[rVV10] B2 uranium arsenide: Debye temperature (elastic) = 185.9 K